With r2SCAN+rVV10, we obtain for lutetium indium oxide (LuInO<sub>3</sub>) in P6<sub>3</sub>cm a calculated density of 8.36 g/cc, an E<sub>hull</sub> (compound itself excluded from the hull) of 33 meV per atom and a cohesive energy of the solid of 6.04 eV per atom. As measured, LuInO3 (P63cm) has a density of 8.3 g/cm³. With r2SCAN+rVV10, we obtain for strontium lead tin telluride (SrPb<sub>2</sub>SnTe<sub>4</sub>) in R-3m a calculated density of 6.82 g/cc, an E<sub>hull</sub> (compound itself excluded from the hull) of 22 meV per atom and a cohesive energy of the solid of 3.51 eV per atom. Calculations on Sm-type Y in R-3m with rev-vdW-DF2 yield a calculated density of 4.68 g/cc, an E<sub>hull</sub> (compound itself excluded from the hull) of 0 meV per atom and a density of states at the Fermi energy of 1.49 per eV per atom. Experimentally, Y (hcp, P63/mmc) has a density of 4.47 g/cm³ (298 K). With r2SCAN+rVV10, we obtain for In<sub>2</sub>CdSe<sub>2</sub>S<sub>2</sub> in F-43m a calculated density of 5.43 g/cc, an E<sub>hull</sub> (compound itself excluded from the hull) of 16 meV per atom and a cohesive energy of the solid of 3.35 eV per atom. Calculations on palladium telluride (Pd<sub>3</sub>Te<sub>4</sub>) in P-3m1 with r2SCAN+rVV10 yield a calculated density of 8.68 g/cc, an E<sub>hull</sub> (compound itself excluded from the hull) of 16 meV per atom, a cohesive energy of the solid of 3.68 eV per atom and a density of states at the Fermi energy of 0.48 per eV per atom. Calculations on ScBe3As3 in R-3 with r2SCAN+rVV10 yield a calculated density of 4.29 g/cc, an E<sub>hull</sub> (compound itself excluded from the hull) of -16 meV per atom and a cohesive energy of the solid of 4.19 eV per atom. With r2SCAN+rVV10, we obtain for Bi<sub>2</sub>SiO<sub>5</sub> (bismuth metasilicate) in Cmc2<sub>1</sub> a calculated density of 7.97 g/cc, an E<sub>hull</sub> (compound itself excluded from the hull) of 2 meV per atom and a cohesive energy of the solid of 5.07 eV per atom. With r2SCAN+rVV10, we obtain for ferrite (elemental iron) a calculated density of 7.96 g/cc, an E<sub>hull</sub> (compound itself excluded from the hull) of 0 meV per atom, a cohesive energy of the solid of 4.92 eV per atom and a density of states at the Fermi energy of 0.72 per eV per atom. As measured, Fe (Im-3m) has a density of 7.86 g/cm³ (bc cubic, 293 K) and a cohesive energy of 406 kJ/mol (enthalpy of atomisation). With r2SCAN+rVV10, we obtain for Hf<sub>4</sub>CO in P-3m1 a calculated density of 13.07 g/cc, a cohesive energy of the solid of 7.52 eV per atom and a density of states at the Fermi energy of 0.587 per eV per atom. Calculations on AlTe (aluminium monotelluride) in P6<sub>3</sub>/mmc with r2SCAN+rVV10 yield a calculated density of 4.09 g/cc, an E<sub>hull</sub> (compound itself excluded from the hull) of 2 meV per atom and a cohesive energy of the solid of 3.56 eV per atom. Calculations on Ba3Ir2O9 in R-3c with r²SCAN yield a calculated density of 7.65 g/cc, an E<sub>hull</sub> (compound itself excluded from the hull) of -27 meV per atom and a cohesive energy of the solid of 5.19 eV per atom. With r²SCAN, we obtain for intermetallic VPd<sub>3</sub> in Pm-3m a calculated density of 10.55 g/cc, an E<sub>hull</sub> (compound itself excluded from the hull) of -6 meV per atom, a cohesive energy of the solid of 4.52 eV per atom and a density of states at the Fermi energy of 0.86 per eV per atom.